Simulation summary

MgCdO2 (I-42d, #122); DFT-PBEsol; E_f: -1.82 eV/atom
Y2Pt3PdZn2 (P3m1, #156); TM (remark: doubtful: it includes the strain energy of another functional's geometry); E_f: -0.83 eV/atom
Ga2AlIn2As5 (R3m); AM05; E_f: -0.27 eV/atom
SrBi2HfO6 (R3, #146); r2SCAN+D3(BJ); E_f: -2.41 eV/atom
ScTi2Ga4 (I4/mmm, #139); DFT-r2SCAN; E_f: -0.58 eV/atom
LaSc2In3N6 (P3m1, #156); DFT-PBEsol; E_f: -0.76 eV/atom
TiMo3 (Fm-3m, #225); MS0; E_f: -0.11 eV/atom
Li2ZnGeTe4 (I-4, #82); BLYP; E_f: -0.62 eV/atom
WAlS4 (Cmmm, #65); optB88-vdW; E_f: -0.81 eV/atom
Ba2SrLa3Ca6 (I4mm, #107); optB86b-vdW (remark: doubtful: it includes the strain energy of another functional's geometry); E_f: 0.09 eV/atom
Sc3HgGa2 (P4/mmm, #123); optB88-vdW (remark: doubtful: it includes the strain energy of another functional's geometry); E_f: -0.56 eV/atom
titanium monosulfide (Cmcm, #63); DFT-HSE06; E_f: -1.55 eV/atom; vs measured: TiS (NiAs type, P63/mmc): formation enthalpy -271.96 kJ/mol (298 K)